First-principles data

| Crystal | Symmetry | Functional | Result | experiment |
|---|---|---|---|---|
| SrBiO2I | Cmcm | r²SCAN | mean phonon frequency ⟨ω⟩ for Sr atoms 129 1/cm; mean phonon frequency ⟨ω⟩ for Bi atoms 113 1/cm; mean phonon frequency ⟨ω⟩ for O atoms 376 1/cm; mean phonon frequency ⟨ω⟩ for I atoms 66 1/cm | - |
| MoGdO4F | P2_1/c | r²SCAN | mean phonon frequency ⟨ω⟩ for Gd atoms 132 1/cm; mean phonon frequency ⟨ω⟩ for Mo atoms 296 1/cm; mean phonon frequency ⟨ω⟩ for O atoms 440 1/cm; mean phonon frequency ⟨ω⟩ for F atoms 271 1/cm | - |
| TiMnPtAl | F-43m | r²SCAN | mean phonon frequency ⟨ω⟩ for Ti atoms 270 1/cm; mean phonon frequency ⟨ω⟩ for Mn atoms 236 1/cm; mean phonon frequency ⟨ω⟩ for Pt atoms 134 1/cm; mean phonon frequency ⟨ω⟩ for Al atoms 313 1/cm | - |
| IrZnAsO6 | P-31c | r²SCAN | mean phonon frequency ⟨ω⟩ for Zn atoms 139 1/cm; mean phonon frequency ⟨ω⟩ for Ir atoms 200 1/cm; mean phonon frequency ⟨ω⟩ for As atoms 269 1/cm; mean phonon frequency ⟨ω⟩ for O atoms 480 1/cm | - |
| CsVS2O8 | P-3 | r2SCAN+U | mean phonon frequency ⟨ω⟩ for Cs atoms 59 1/cm; mean phonon frequency ⟨ω⟩ for V atoms 294 1/cm; mean phonon frequency ⟨ω⟩ for S atoms 682 1/cm; mean phonon frequency ⟨ω⟩ for O atoms 511 1/cm | - |
| Ca4GeS5 | I4 | r²SCAN | mean phonon frequency ⟨ω⟩ for Ca atoms 184 1/cm; mean phonon frequency ⟨ω⟩ for Ge atoms 100 1/cm; mean phonon frequency ⟨ω⟩ for S atoms 207 1/cm | - |
| CaCuF5 | C2/c | r²SCAN | mean phonon frequency ⟨ω⟩ for Ca atoms 227 1/cm; mean phonon frequency ⟨ω⟩ for Cu atoms 291 1/cm; mean phonon frequency ⟨ω⟩ for F atoms 286 1/cm | - |
| Cs3SiF7 | P4/mbm | r²SCAN | mean phonon frequency ⟨ω⟩ for Cs atoms 62 1/cm; mean phonon frequency ⟨ω⟩ for Si atoms 559 1/cm; mean phonon frequency ⟨ω⟩ for F atoms 305 1/cm | - |
| RhScSi2 | Pnma | r²SCAN | mean phonon frequency ⟨ω⟩ for Sc atoms 221 1/cm; mean phonon frequency ⟨ω⟩ for Rh atoms 171 1/cm; mean phonon frequency ⟨ω⟩ for Si atoms 305 1/cm | - |
| CsCl-type iron monosilicide | - | r²SCAN | average phonon frequency ⟨ω⟩ 313 1/cm; first-moment Debye temperature 600 K; largest frequency gap in the phonon band structure 0 1/cm; vibrational zero-point energy 58.2 meV per atom; constant-volume specific heat (Cv, 298 K) 0.490 J/(g K) | FeSi (phase not stated): Debye temperature 680 K (from elastic constants, calculated from measured elastic constants) |
| Sc2SbTe | P6_3/mmc | r2SCAN+rVV10 | mean phonon frequency ⟨ω⟩ for Sc atoms 183 1/cm; mean phonon frequency ⟨ω⟩ for Sb atoms 128 1/cm; mean phonon frequency ⟨ω⟩ for Te atoms 111 1/cm | - |
| KAg2FeV2O8 | P-3 | r2SCAN+U | mean phonon frequency ⟨ω⟩ for K atoms 99 1/cm; mean phonon frequency ⟨ω⟩ for Ag atoms 85 1/cm; mean phonon frequency ⟨ω⟩ for Fe atoms 232 1/cm; mean phonon frequency ⟨ω⟩ for V atoms 405 1/cm; mean phonon frequency ⟨ω⟩ for O atoms 407 1/cm | - |
| YTiO3F | C2/m | r²SCAN | mean phonon frequency ⟨ω⟩ for Y atoms 186 1/cm; mean phonon frequency ⟨ω⟩ for Ti atoms 327 1/cm; mean phonon frequency ⟨ω⟩ for O atoms 442 1/cm; mean phonon frequency ⟨ω⟩ for F atoms 259 1/cm | - |
| SnSc3B | Pm-3m | r²SCAN | mean phonon frequency ⟨ω⟩ for Sc atoms 203 1/cm; mean phonon frequency ⟨ω⟩ for Sn atoms 100 1/cm; mean phonon frequency ⟨ω⟩ for B atoms 520 1/cm | - |
| CsMgBr3 | P63/mmc | r2SCAN+rVV10 | mean phonon frequency ⟨ω⟩ for Cs atoms 48 1/cm; mean phonon frequency ⟨ω⟩ for Mg atoms 229 1/cm; mean phonon frequency ⟨ω⟩ for Br atoms 98 1/cm | - |
| BiSb7Te12 | C2/m | r2SCAN+rVV10 | mean phonon frequency ⟨ω⟩ for Bi atoms 67 1/cm; mean phonon frequency ⟨ω⟩ for Sb atoms 88 1/cm; mean phonon frequency ⟨ω⟩ for Te atoms 88 1/cm | - |
| RhZnBa2O6 | Fm-3m | r²SCAN | average phonon frequency ⟨ω⟩ 278 1/cm; first-moment Debye temperature 534 K; largest frequency gap in the phonon band structure 43 1/cm; vibrational zero-point energy 51.7 meV per atom; constant-volume specific heat (Cv, 298 K) 0.388 J/(g K) | - |
| olivine-type nickel(III) phosphate | - | r2SCAN+U | average phonon frequency ⟨ω⟩ 468 1/cm; first-moment Debye temperature 898 K; largest frequency gap in the phonon band structure 223 1/cm; vibrational zero-point energy 87.1 meV per atom; constant-volume specific heat (Cv, 298 K) 0.651 J/(g K) | - |
| copper(II) tetrachlorogallate | P2_1/c | r2SCAN+rVV10 | mean phonon frequency ⟨ω⟩ for Cu atoms 147 1/cm; mean phonon frequency ⟨ω⟩ for Ga atoms 191 1/cm; mean phonon frequency ⟨ω⟩ for Cl atoms 180 1/cm | - |
| LuSF | R-3m | r²SCAN | mean phonon frequency ⟨ω⟩ for Lu atoms 112 1/cm; mean phonon frequency ⟨ω⟩ for S atoms 247 1/cm; mean phonon frequency ⟨ω⟩ for F atoms 300 1/cm | - |
| CoTi4(PO4)6 | R-3 | r2SCAN+U | mean phonon frequency ⟨ω⟩ for Co atoms 165 1/cm; mean phonon frequency ⟨ω⟩ for Ti atoms 335 1/cm; mean phonon frequency ⟨ω⟩ for P atoms 644 1/cm; mean phonon frequency ⟨ω⟩ for O atoms 510 1/cm | - |
| Cr4CoMgO8 | F-43m | r2SCAN+U | mean phonon frequency ⟨ω⟩ for Mg atoms 350 1/cm; mean phonon frequency ⟨ω⟩ for Co atoms 216 1/cm; mean phonon frequency ⟨ω⟩ for Cr atoms 324 1/cm; mean phonon frequency ⟨ω⟩ for O atoms 491 1/cm | - |
| Cr3Si-type Nb3Si | - | r²SCAN | mean phonon frequency ⟨ω⟩ for Nb atoms 147 1/cm; mean phonon frequency ⟨ω⟩ for Si atoms 256 1/cm | - |
| C10H16CoO10 | P-1 | r2SCAN+U+rVV10 | mean phonon frequency ⟨ω⟩ for Co atoms 202 1/cm; mean phonon frequency ⟨ω⟩ for H atoms 1676 1/cm; mean phonon frequency ⟨ω⟩ for C atoms 883 1/cm; mean phonon frequency ⟨ω⟩ for O atoms 482 1/cm | - |